Crystal	Case	Functional	Remark	Result
thermal ALD of TiAl on Al-terminated γ-TiAl(110) from TiCpCl3, then Al(CH3)3, then H2	doses: 10 Pa for 2 s then 100 Pa for 10 s then 100 Pa for 10 s, with 5 s purges	a mean-field microkinetic model on r2SCAN+rVV10//rev-vdW-DF2 (worse than guessing on published processes)	this model missed its lab check; the model has no sink for the precursor's carbon, so any that stays limits growth; saturation is unsure, as dense layers rebuild the surface; the slab's lower magnetic state isn't used; no growth of TiAl, with solid TiC favoured; that may be false, as this functional puts deposition too far uphill; not yet steady	net Al growth per cycle (100 °C) -0.0080 atoms/nm²; net Ti growth per cycle (100 °C) 0.00 atoms/nm²; net Al growth per cycle (200 °C) 0.053 atoms/nm²; net Ti growth per cycle (200 °C) 0.00 atoms/nm²
thermal ALD of RuAl on Al-terminated RuAl(100) from Ru(tmm)(CO)3, then Al(CH3)3, then H2	doses: 10 Pa for 2 s then 100 Pa for 10 s then 100 Pa for 10 s, with 5 s purges, tmm: trimethylenemethane	a mean-field microkinetic model on RPBE//rev-vdW-DF2 (worse than guessing on published processes)	this model missed its lab check; growth from the precursor alone may be false; the model has no sink for the precursor's carbon, so any that stays limits growth; no growth of RuAl, with solid C favoured; that may be false, as this functional puts deposition too far uphill	net Al growth per cycle (200 °C) 0.00 atoms/nm²; net Ru growth per cycle (200 °C) 0.00 atoms/nm²